Calculated properties

Compound & Space group & System & experimental value & Method & Remark & Result \\
\hline
antiperovskite tetramanganese nitride & Pm-3m, #221 & - & saturation moment per atom = 0.24 μB (0 K, magnetization) & DFT-LDA & - & net magnetization 2.18 μB/atom \\
Cs6Au2IBr3 & C2 & - & - & DFT (PBEsol) & doubtful & hole effective mass m_h* harmonically averaged over directions 1.515 mₑ \\
rock salt aluminium nitride & - & -2% biaxial strain parallel to (110) & unstrained AlN (wurtzite, P63mc): static permittivity = 8.8 & DFT (PBEsol) & - & low-frequency dielectric constant 16.3 \\
Rh3Sn2Y & P6mm, #183 & - & - & r2SCAN meta-GGA & - & density of states within about 0.2 eV of the Fermi energy 0.248 states/eV per atom; polarization-averaged intraband plasma energy 4.492 eV; ħω_p,ab 3.004 eV; Drude plasma frequency for light polarized along c 6.518 eV; direction-averaged ρλ 20.05 10⁻¹⁶ Ω m²; resistivity–mean free path product in the basal plane 38.84 10⁻¹⁶ Ω m² \\